Calculated properties

| formula | symmetry | theory | result |
|---|---|---|---|
| barium bismuth oxide (Ba<sub>2</sub>Bi<sub>2</sub>O<sub>7</sub>) | Imma | r²SCAN | O 2p electron count per atom (filled states) 5.1; O 2p-band center vs. VBM (occupied states) -1.64 eV |
| ZrPt2Zn2 | I4/mmm | r²SCAN | Zr 4d electron count per atom (filled states) 2.9; centre of gravity of the occupied Zr 4d states with respect to the Fermi energy -3.15 eV; Pt 5d electron count per atom (filled states) 9.1; centre of gravity of the occupied Pt 5d states with respect to the Fermi energy -3.77 eV; Zn 3d electron count per atom (filled states) 10; centre of gravity of the occupied Zn 3d states with respect to the Fermi energy -7.60 eV |